Simulation summary

## calcium gallium silicide Ca3Ga4Si2 [C2/m, monoclinic], under uniaxial strain of -1% in the [100] direction
GAM results
computed VBM–CBM gap: 0.00 eV

## magnesium chromium selenide MgCr5Se8 [F-43m, cubic]
DFT-PBEsol results
computed VBM–CBM gap: 0.00 eV

## intermetallic RuCu4Al2 [I4mm, tetragonal]
DFT-HSE06 results
computed VBM–CBM gap: 0.00 eV

## niobium tin sulfide NbSn2S6 [C2/m, monoclinic], uniaxial strain ∥ [001]: +3%, transverse dimensions constant
SOGGA results
computed VBM–CBM gap: 0.00 eV

## GeSiC [I-4m2, tetragonal], biaxial ε_∥ = -1.5%, (001) plane
DFT-HSE06 results
computed VBM–CBM gap: 0.00 eV

## Hf2ZrGeO8 [I-42m, tetragonal]
DFT (LDA) results
computed VBM–CBM gap: 4.20 eV

## intermetallic Nb2V3Mo [R-3m, rhombohedral], lattice fixed to that of Nb2Cr3Mo
DFT-HSE06 results
computed VBM–CBM gap: 0.00 eV

## Hf4MoS8Te2 [P3m1, trigonal]
DFT-HSE06 results
computed VBM–CBM gap: 0.00 eV